Computed values

We ran r2SCAN molecular dynamics on the recoil ejection of SiCl2 from the surface of pristine Si(100) in the p(2×2) buckled-dimer reconstruction after an uptake of 8.5 Cl atoms nm⁻² (recoil: 6.226 eV to whole SiCl2, direction: outward normal, Si-Si bonds to surface: 2, depth of group's Si below highest atom: 3.57 Å, cell: 1.18 nm², temperature: 0 K, one trajectory) and found that its SiCl2 displacement along the outward normal at t = 15.65 fs is 0.53 Å, its SiCl2 displacement along the outward normal at t = 32.38 fs is 1.02 Å, its SiCl2 displacement along the outward normal at t = 56.02 fs is 1.55 Å, its SiCl2 displacement along the outward normal at t = 91.79 fs is 2.00 Å, its SiCl2 displacement along the outward normal at t = 203.08 fs is 2.51 Å and its SiCl2 displacement along the outward normal at t = 310.4 fs is 3.02 Å.